RPBE on r²SCAN+rVV10 geometries gives a ferroelectric Pca2_1 Hf0.5Zr0.5O2(001) film sandwiched between Ti-terminated TiN(111) electrodes under short-circuit conditions (8 cation planes thick, ordered alloy, rock-salt TiN strained to fit the film, abrupt single-domain model, polarization counted from cubic fluorite, with Mo in place of the metal of the electrode's first plane at its top interface, at the top electrode) (remark: the same calculation in r2SCAN+rVV10 missed its lab check; includes any change in the interface's bonding) an electron barrier with polarization pointing away from the electrode minus that with it pointing toward the electrode of -0.56 eV.
r²SCAN+rVV10 gives a wurtzite-type ZnO(0001) capacitor with N-terminated ZrN(111) electrodes at zero bias (single-domain film of 8 cation layers, sharp interfaces, rocksalt ZrN electrodes strained to the film lattice) (remark: this method missed its lab check; carriers spilled into the film in r2SCAN+rVV10, so barriers and fields reflect a pinned band edge, not the interface; includes any change in the interface's bonding) an electron barrier with polarization pointing away from the electrode minus that with it pointing toward the electrode of 1.45 eV and an effective electrode screening length (λ_eff) of 0.083 Å.
LDA on r²SCAN+rVV10 geometries predicts that a metal-ferroelectric-metal stack of (111)-oriented Pca2_1 Hf0.5Zr0.5O2 and Rh(111) electrodes at zero bias (6 cation planes thick, ordered alloy, fcc Rh strained to fit the film, abrupt single-domain model, polarization counted from cubic fluorite, with 1/2 O added for each outermost cation at its top interface, at the top electrode) (remark: the same calculation in r2SCAN+rVV10 missed its lab check; includes any change in the interface's bonding) has an electron barrier with polarization pointing away from the electrode minus that with it pointing toward the electrode of -0.18 eV.
PBEsol with a finer k-mesh on r²SCAN+rVV10 geometries gives a shorted capacitor of polar (Pca21) Hf0.5Zr0.5O2 (001) between O-ended RuO2(100) electrodes (8 cation planes thick, ordered alloy, rutile RuO2 strained to fit the film, abrupt single-domain model, polarization counted from cubic fluorite, with 1 O removed for each outermost cation at its top interface, at the top electrode) (remark: the same calculation in r2SCAN+rVV10 missed its lab check; an electrode reconstructed; sensitive to spin; includes any change in the interface's bonding) an electron barrier with polarization pointing away from the electrode minus that with it pointing toward the electrode of -0.15 eV.
TASK on r²SCAN+rVV10 geometries predicts that a short-circuited Ti(0001)/wurtzite Al0.86Sc0.14N(0001)/Ti(0001) capacitor (hcp titanium contacts strained to fit a film 8 cation layers thick, ordered alloy with the less common cation in zigzag chains, single polarization domain) (remark: the same calculation in r2SCAN+rVV10 missed its lab check; an interface reacted; includes any change in the interface's bonding) has an electron barrier with polarization pointing away from the electrode minus that with it pointing toward the electrode of -1.22 eV.